DFT results

Task: estimate the PBE+D3(BJ) result for monoclinic WMoS₂Se₂ in Pm, #6.
Answer: V/N 18 Å3/atom